Simulation summary

Crystal & Space group & Case & Functional & Harmonic ¹⁴N → ¹⁵N isotope shift for an N atom 1.81 Å from the defect Al atom [cm^-1] \\
\hline
wurtzite GaN & P63mc & Al on Ga's site next to a vacancy of Ga, charge -1, C1 symmetry, local vibrational mode: the highest of 5, mainly a stretch of N-Al & r2SCAN & -20.5 \\